PBEsol on HSE06 geometries predicts that C on Si's site next to Pt on Si's site in diamond cubic Si [Fd-3m] (charge -1, spin 1/2, about Cs symmetry, nucleus: Si with 4 Si at 2.35 to 2.39 Å, 5.44 Å from the atom with the most spin) (remark: the isotropic part lacks core polarization) has an isotropic hyperfine constant a(²⁹Si) of -51.0 MHz and a silicon-29 dipolar hyperfine coupling constant (A∥ − A_iso)/2 of -1.19 MHz.
PBEsol on HSE06 geometries predicts that a B–P defect pair (B_{Si}–P_{Si}) in beta-silicon nitride (charge +1, spin 1/2, about C1 symmetry, nucleus: Si with 4 N at 1.72 to 1.82 Å, 1.82 Å from the atom with the most spin) (remark: the isotropic part lacks core polarization) has an isotropic hyperfine constant a(²⁹Si) of 18.3 MHz and a silicon-29 dipolar hyperfine coupling constant (A∥ − A_iso)/2 of 0.21 MHz.